With PBEsol, we obtain for Mg3YLu2Ir2Au in Amm2 a density of states within about 0.2 eV of the Fermi energy of 0.585 states/eV per atom. With HSE06, we obtain for Mg3S2Se in Cm a calculated VBM–CBM gap of 4.00 eV.